Calculated properties

Au2In2BiSb in P-4m2, +1% biaxial strain in the (001) plane | HSE06 | computed band gap Eg: 0.0 eV
Al5CuY in P4/mmm | HSE06 | computed band gap Eg: 0.0 eV
TiNbGaAl in Pmmm | r2SCAN | computed band gap Eg: 0.0 eV
InCuY2 in Fm-3m | HISS | computed band gap Eg: 0.0 eV
SnTaZrS6 in P3m1 | HSE12s+SOC | computed band gap Eg: 0.0 eV
Ti2Zr3Al in P4/mmm | HSE06 | computed band gap Eg: 0.0 eV
SnPb2S3 in Immm, biaxial ε∥ = +1%, (010) plane | AM05 (remark: doubtful: the gap is so narrow that the bands may be crossed or inverted) | computed band gap Eg: 0.1 eV
PbRh4La4Si3 in I4mm | HSE06 | computed band gap Eg: 0.0 eV
Sn2Ag in Fm-3m, biaxial ε∥ = +1.6%, (111) plane | HSE06 | computed band gap Eg: 0.0 eV
Y4CSeS2 in P2/m | LAK | computed band gap Eg: 0.0 eV
NiTaSi in F-43m | PBEsol | computed band gap Eg: 0.0 eV
In2SeBr2Cl2 in Fmmm | HSE06 | computed band gap Eg: 2.2 eV
Al2AgCuNi4 in Cmmm | HISS | computed band gap Eg: 0.0 eV
AgCuScY in P4mm, with the lattice vectors of YScAuAg | SCAN+rVV10 | computed band gap Eg: 0.0 eV
Ta2Si (ditantalum silicide) in I4/mcm | vdW-DF-C09 | computed band gap Eg: 0.0 eV; vs experimental value: band gap = 0 eV (metallic, no gap)
GaPt6Hf in P4/mmm | HSE06 | computed band gap Eg: 0.0 eV
AlB5P5As in Pm | LDA | computed band gap Eg: 0.0 eV
AlGa4BN6 in R3, ε_[0001] = +2%, uniaxial | DD-r2SCANH | computed band gap Eg: 4.4 eV
LaFBr2 in P63/mmc, +1.5% uniaxial strain along [11-20] | r2SCAN+D3(BJ) | computed band gap Eg: 4.1 eV
AlInY4 in P-6m2, with the lattice vectors of Sc4InAl | HSE12 | computed band gap Eg: 0.0 eV
VTiGe in I4/mmm, ε_[100] = -0.5%, uniaxial | HSEsol | computed band gap Eg: 0.0 eV
AuSrO2 in C2/m | HSE06 | computed band gap Eg: 2.8 eV
GeS in R-3m | rVV10 (remark: doubtful: it relaxed to a cell whose proportions differ from the given one's by over 8%) | computed band gap Eg: 0.3 eV; vs experimental value: GeS (Pnma): band gap = 1.6 eV
Ca3BaSe4 in Pm-3m | evGW0@r2SCAN | computed band gap Eg: 3.6 eV